Computed values

Within r2SCAN+rVV10, the etch step (*N)3SiF + HF(g) + NH3(g) → (*N)2SiF2 + *NH + NH3(g) (HF breaking the Si-N back bond, with NH3 as the proton's relay) on NH$_{2}$/NH-terminated a-Si$_{3}$N$_{4}$ (4.3 NH$_{2}$ nm⁻², 4.3 NH nm⁻²) (at the Si that starts bonded to F at 1.61, N at 1.74, N at 1.74 and N at 1.75 Å, whose 1.74 Å bond breaks, 1.16 nm² cell) (remark: its edge-sharing tetrahedra may be unusually reactive; one patch of a glass that a learned potential made; one site of one small amorphous model; the surface is metastable, as it has a lower form) is found to have a ΔZPE of reaction (isolated reactants to isolated products) of 0.13 eV.

the gas-phase reaction WBr5 + SiH4 → WHBr4 + SiH3Br was studied in ωB97M-V//PBE0-D3(BJ) (remark: not checked against measurements; spin-orbit coupling is treated only roughly), where its molar enthalpy of reaction, Δ_rH_m, at 298 K equals -3.9 kJ mol⁻¹, its G(products) − G(reactants) at 298 K and 1 bar equals -14 kJ mol⁻¹, its G(products) − G(reactants) at 500 K and 1 bar equals -20 kJ mol⁻¹ and its G(products) − G(reactants) at 700 K and 1 bar equals -26 kJ mol⁻¹.

aqueous [CeCl(OH)(H2O)6]⁺ (dodecahedral, doublet) was studied in ωB97M-V/SMD//B3LYP-D4 with no outer waters, where its Wiberg bond index (WBI) between Ce and Cl equals 0.40, its Wiberg index for the cerium–hydroxide bond equals 0.85, its smallest Wiberg bond order among the Ce–OH2 bonds equals 0.23 and its max. WBI(Ce–OH2) equals 0.29.

Within PBE0-D3(BJ)//ωB97X-D3(BJ), the gas-phase dissociation TaCl3(OiPr) → TaCl3 + OiPr (remark: not checked against measurements; a ground state's spin is unsure) is found to have a ΔE$_{diss}$(0 K) of 4.58 eV.